Simulation summary

La7Pt5In6Ge3 (lanthanum platinum indium germanide) (P-6) by DFT (r2SCAN) -> avg. Bader vol. (La) 22.9 Å³, avg. Bader vol. (Pt) 26.7 Å³, avg. Bader vol. (In) 25.5 Å³, avg. Bader vol. (Ge) 23.4 Å³
Sc6RhAl2 (P-62m) by DFT (r2SCAN) -> imaginary dielectric function ε_2 (interband only) at 0.5 eV 58, imaginary dielectric function ε_2 (interband only) at 0.75 eV 46, imaginary dielectric function ε_2 (interband only) at 1 eV 33, imaginary dielectric function ε_2 (interband only) at 1.25 eV 22, imaginary dielectric function ε_2 (interband only) at 1.5 eV 20, imaginary dielectric function ε_2 (interband only) at 2 eV 12
SrPbBr4 (C2/m) by hybrid DFT (HSE06) -> calculated lowest direct bandgap 4.03 eV, calculated SOC-corrected band gap 3.40 eV, calculated direct band gap with SOC 3.48 eV
ZrFe2SiC (Cmcm) by DFT (r2SCAN) -> incompressibility 178 GPa